DFT results

Task: estimate the PBE0@PBE result for an atomically thin sheet of PbZnSe2 (both in-plane lattice constants changed by +1.5%) (remark: doubtful).
Answer: electron affinity 4.68 eV

Q: What does PET-OMAD-S (machine-learned potential) give for AuAgGa2 (Fm-3m) (at 6 GPa)?
A: The V/N is 15.9 Å^3/atom.